| Formula | System | Theory | Remark | Shortest Cl–Ti bond length to the surface [Å] | Longest adsorbate–surface Cl–Ti bond [Å] | Δz above the uppermost heavy atom of the adsorbate-free surface [Å] |
|---|---|---|---|---|---|---|
| clean Ti(0001) surface | Cl atom (bonded to 3 Ti of the surface) of the adsorbed product of the step MoCl5 → MoCl4* + Cl*, surface concentration Γ = 0.84 nm⁻² | r2SCAN+rVV10 | the product may have lower forms | 2.45 | 2.53 | 1.9 |